Simulation summary

Within DFT-LDA, breithauptite (NiSb) (P63/mmc) is found to have a ΔE<sub>f</sub> of -0.33 eV atom⁻¹. Experiment gives it a formation enthalpy of -0.343 eV/atom (NiAs type, 298 K). Ti4TaC5 (I4/mmm) (on the lattice of Zr4TaC5) was studied in DFT-LDA, where its N(E) within ~0.2 eV of E<sub>F</sub> equals 0.253 states/eV per atom. Within r2SCAN meta-GGA, In3GaSe3S (P3m1) (+1% biaxial strain in the (0001) plane) is found to have a calculated minimum vertical band gap of 0.607 eV. Within BLYP, CdBeSeS (Pmm2) is found to have a calculated minimum vertical band gap of 1.524 eV.